First-principles data

## KIr2As2 (space group I4/mmm)
linear response in PBEsol results
total EPC strength: 0.32